DFT results

CaF2 (Fm-3m); PBEsol; mass density 3.248 g/cc; cell parameter a 5.425 Å; mean Ca-site bond distance (CN = 8) 2.349 Å [expt.: density = 3.18 g/cm³ (CaF2 type), a = 5.46 Å (host lattice for dilute Eu2+ doping)]
NbMo2 (I4/mmm); r2SCAN; elastic constant C13 146.4 GPa; elastic constant C33 412.9 GPa; elastic constant C44 83.05 GPa; Drude plasma energy ħω_p averaged over directions 7.269 eV; intraband plasma energy for polarisation parallel to the basal plane 7.520 eV; ħω_p,c 6.738 eV